Calculations on GdBi2O4I in P4/mmm (temp. 600 K) with r2SCAN yield a phonon frequency at which cumulative κ_lat reaches 50% of the total of 58 cm^-1 and a phonon frequency at which cumulative κ_lat reaches 90% of the total of 291 cm^-1.
With r²SCAN+U, we obtain for CuMn2CrO6 in P1 (temp. 600 K) a phonon frequency at which cumulative κ_lat reaches 50% of the total of 87 cm^-1 and a phonon frequency at which cumulative κ_lat reaches 90% of the total of 230 cm^-1.
With r²SCAN+rVV10, we obtain for 1T-hafnium diselenide (temp. 600 K) a phonon frequency at which cumulative κ_lat reaches 50% of the total of 38 cm^-1 and a phonon frequency at which cumulative κ_lat reaches 90% of the total of 99 cm^-1.
Calculations on delta-aluminum hydroxide (temp. 300 K) with r2SCAN yield a phonon frequency at which cumulative κ_lat reaches 50% of the total of 114 cm^-1 and a phonon frequency at which cumulative κ_lat reaches 90% of the total of 228 cm^-1.